DFT results

[DFT (r2SCAN)] VMnGe in Pnma: quadrupole coupling size (Mn) = 15.6 MHz, highest NQR line (Mn) = 4.58 MHz, field gradient Vzz (Ge) = 2.30 ×10²¹ V/m², field gradient's asymmetry (Ge) = 0.07, quadrupole coupling size (Ge) = 10.9 MHz, highest NQR line (Ge) = 1.81 MHz